{"formula": "ordered ZrBr2.5Cl1.5", "sg": "#1", "xc": "rVV10", "remark": "doubtful: it includes the strain energy of another functional's geometry", "energy of mixing ΔE_mix (reference states: ZrCl4 and ZrBr4, both in space group P2/c) [meV per atom]": 2.484}
{"formula": "ordered ZrBr3.5Cl0.5", "sg": "#1", "xc": "rVV10", "remark": "doubtful: it includes the strain energy of another functional's geometry", "energy of mixing ΔE_mix (reference states: ZrCl4 and ZrBr4, both in space group P2/c) [meV per atom]": 0.963}